DFT results

| Crystal | System | Theory | Remark | Result |
|---|---|---|---|---|
| β-Si3N4(0001) substrate with reactive-site densities of 6.0 NH2/nm² and 6.0 NH/nm² | reaction N-H* + NiCp2 → N-Ni(C5H5)* + CpH (first ligand exchange), 1.50 nm² cell | transition-state theory on rev-vdW-DF2//r2SCAN+rVV10 | r2SCAN+rVV10 missed its lab check on barriers; a second program differs on some of this step's energies | log10 of the surface reaction rate constant in s⁻¹, starting from the adsorbed state, at 100 °C -9.8; log10 of the surface reaction rate constant in s⁻¹, starting from the adsorbed state, at 200 °C -5.1; log10 of the surface reaction rate constant in s⁻¹, starting from the adsorbed state, at 300 °C -2.0; log10 of the surface reaction rate constant in s⁻¹, starting from the adsorbed state, at 400 °C 0.2 |
| OH-covered a-SiO2 with 4.1 OH sites per nm² | reaction O-H* + SiI4 → O-SiI3* + HI (first ligand exchange), 1.45 nm² cell | transition-state theory on HSE06-D3(BJ)//r2SCAN+rVV10 with a ωB97M-V cluster correction | r2SCAN+rVV10 missed its lab check on barriers; one patch of a glass that a learned potential made | base-10 logarithm of the forward reaction rate constant (s⁻¹) from the adsorbed complex at 400 °C 1.4 |